DFT results

| Crystal | Symmetry | System | Functional | Remark | Result | expt. |
|---|---|---|---|---|---|---|
| IrLaKO₄ | I4mm | - | rSCAN | - | density of states within about 0.2 eV of the Fermi level 0.543 states/eV per atom | - |
| GeSi2N4 | Cc | +1% uniaxial strain along [010], other dimensions held | DFT (LDA) | doubtful | hole mass (harmonic mean over directions) 1.330 m_e | - |
| C | R3̄m | -1.6% equibiaxial strain in (0001) | GFN1-xTB (tight binding) | - | computed band gap 0.00 eV | unstrained C (diamond): band gap 5.5 eV (indirect, CVD diamond, EELS) |
| Zn₂HfBa | P4/mmm | - | DFT (r2SCAN) | without LO-TO splitting | highest zone-center phonon frequency 155 cm⁻¹ | - |
| ordered Ga₀.₅Al₀.₅Sb | P3m1 | - | HSE06@PBE | - | computed band gap 0.84 eV | - |
| GeZr₂O₆ | C2 | [001] axis strained uniaxially by +0.5% | mBJ | - | computed band gap 6.04 eV | - |
| ordered Cd₀.₅Zn₀.₅S | P3m1 | P3m1 site ordering, fraction of unlike pairs = 12% | DFT (r2SCAN) | - | energy relative to the P3m1 order with 25% unlike pairs 0.046 meV/atom | - |
| Hf₂WNbO₈ | Pm | in the NbWTi₂O₈ lattice | DFT-PBEsol | - | mean distance to the nearest neighbour 1.971 Å; mean distance from the Hf site to its 6 nearest neighbours 2.012 Å | - |